{"compound": "Li2Mg5Hf10N16", "space_group": "R-3m", "method": "r2SCAN", "density [g/cm³]": 9.72, "energy above competing phases [meV/atom]": 33, "cohesive energy [eV/atom]": 6.27, "states at Fermi level [per eV per atom]": 0.12}
{"compound": "PtAlSi", "space_group": "Pnma", "method": "r2SCAN", "density [g/cm³]": 8.51, "cohesive energy [eV/atom]": 5.44, "states at Fermi level [per eV per atom]": 0.293}
{"compound": "Mg2RuH2", "space_group": "I4/mmm", "method": "r2SCAN", "density [g/cm³]": 4.52, "energy above competing phases [meV/atom]": 28, "cohesive energy [eV/atom]": 3.16}
{"compound": "PbHgF6", "space_group": "R-3", "method": "r2SCAN", "density [g/cm³]": 6.78, "energy above competing phases [meV/atom]": -11, "cohesive energy [eV/atom]": 2.97}
{"compound": "MgGa2ZrN4", "space_group": "R3m", "method": "r²SCAN+rVV10", "density [g/cm³]": 5.39, "cohesive energy [eV/atom]": 5.23}
{"compound": "MoTe4Br", "space_group": "P-1", "method": "rev-vdW-DF2", "density [g/cm³]": 6.28, "energy above competing phases [meV/atom]": -5}
{"compound": "CaTiSi2O7·3H2O", "space_group": "P1", "method": "r2SCAN", "density [g/cm³]": 2.70, "cohesive energy [eV/atom]": 5.12}
{"compound": "Y3Ni", "space_group": "Cmcm", "method": "r2SCAN", "density [g/cm³]": 5.02, "energy above competing phases [meV/atom]": 25, "cohesive energy [eV/atom]": 4.43, "states at Fermi level [per eV per atom]": 0.98}
{"compound": "In3I2Cl", "space_group": "C2/m", "method": "r²SCAN+rVV10", "density [g/cm³]": 5.21, "energy above competing phases [meV/atom]": 12, "cohesive energy [eV/atom]": 2.70}
{"compound": "Cs2NbO3F", "space_group": "Cmc21", "method": "r²SCAN+rVV10", "density [g/cm³]": 5.55, "cohesive energy [eV/atom]": 5.35}
{"compound": "RbBaBeF5", "space_group": "P3m1", "method": "r2SCAN", "density [g/cm³]": 4.19, "energy above competing phases [meV/atom]": 88, "cohesive energy [eV/atom]": 5.00}
{"compound": "zinc selenate", "space_group": "I-4", "method": "r2SCAN", "density [g/cm³]": 3.45, "energy above competing phases [meV/atom]": 27, "cohesive energy [eV/atom]": 3.57}
{"compound": "Cd2SbI", "space_group": "I-42d", "method": "r2SCAN", "density [g/cm³]": 5.16, "energy above competing phases [meV/atom]": 20, "cohesive energy [eV/atom]": 1.81}
{"compound": "NaLiBr2", "space_group": "Pmc21", "method": "r2SCAN", "density [g/cm³]": 2.66, "energy above competing phases [meV/atom]": 53, "cohesive energy [eV/atom]": 3.05}
{"compound": "Ca3MgPd2Cd4", "space_group": "P4/mbm", "method": "r2SCAN", "density [g/cm³]": 5.82, "energy above competing phases [meV/atom]": 11, "cohesive energy [eV/atom]": 2.55, "states at Fermi level [per eV per atom]": 0.50}
{"compound": "MgAg3", "space_group": "P63/mmc", "method": "r2SCAN", "density [g/cm³]": 8.27, "energy above competing phases [meV/atom]": -6, "cohesive energy [eV/atom]": 2.71, "states at Fermi level [per eV per atom]": 0.24}
{"compound": "NbO2I", "space_group": "C2/c", "system": "no spin", "method": "r²SCAN+rVV10", "density [g/cm³]": 5.42, "cohesive energy [eV/atom]": 5.71}
{"compound": "ZrPtGe", "space_group": "F-43m", "method": "r2SCAN", "density [g/cm³]": 10.15, "energy above competing phases [meV/atom]": -222, "cohesive energy [eV/atom]": 6.21}
{"compound": "LaSi2P6", "space_group": "Cmc21", "method": "r²SCAN+rVV10", "density [g/cm³]": 3.39, "energy above competing phases [meV/atom]": -17, "cohesive energy [eV/atom]": 4.48}
{"compound": "In2Te2ICl", "space_group": "Pm", "method": "r²SCAN+rVV10", "density [g/cm³]": 4.94, "energy above competing phases [meV/atom]": 35, "cohesive energy [eV/atom]": 2.85}
{"compound": "boric oxide", "space_group": "C2", "method": "r²SCAN+rVV10", "density [g/cm³]": 1.94, "energy above competing phases [meV/atom]": 38, "cohesive energy [eV/atom]": 6.77, "lab value": "B2O3 (amorphous): density 1.84 g/cm³ (293 K); B2O3 (phase not stated): cohesive energy 748.81 kcal/mol (single crystal, 0 K)"}
{"compound": "LiMoN2", "space_group": "R3m", "method": "r2SCAN", "density [g/cm³]": 5.63, "states at Fermi level [per eV per atom]": 0.603}
{"compound": "lead diiodide", "space_group": "Fm-3m", "method": "r²SCAN+rVV10", "density [g/cm³]": 6.31, "energy above competing phases [meV/atom]": 113, "cohesive energy [eV/atom]": 2.62, "lab value": "PbI2 (P-3m1): cohesive energy 2.02 eV per atom (heats of formation); PbI2 (hexagonal (brucite type), P-3m1): density 6.16 g/cm³"}
{"compound": "LiTaOF4", "space_group": "Cc", "method": "r2SCAN", "density [g/cm³]": 5.01, "energy above competing phases [meV/atom]": 21, "cohesive energy [eV/atom]": 5.65}